[PBEsol] monoclinic Ba3AuAg3 (C2/m) (remark: without LO-TO splitting): top zone-centre optical mode = 147 cm^-1
[PBEsol] FeRhCu2 (I-4m2) (remark: without LO-TO splitting): top zone-centre optical mode = 254 cm^-1